Computed values

Compound; Method; Remark; Result
BiW/a-HfO2 interface; r²SCAN; a learned potential made the glass; "workfunction of the detached gate metal 4.036 eV; W_sep (unrelaxed) 0.211 J/m²"
film of tantalum disulfide (0001) on lanthanum antimonide (100); r2SCAN+rVV10; -; "ideal work of separation (W_sep) 0.90 J/m²; d_min (film–substrate) 2.56 Å; contact potential difference 2.27 eV"
film of silver aluminum selenide (101) on gadolinium gallium garnet (110); r2SCAN+rVV10; -; "ideal work of separation (W_sep) 1.69 J/m²; d_min (film–substrate) 1.75 Å; interface dipole 2.24 eV"
film of cobalt monoboride (210) on Bi2TeO5(100); r2SCAN+rVV10; this method failed a lab check: work of separation; ideal work of separation (W_sep) 0.88 J/m²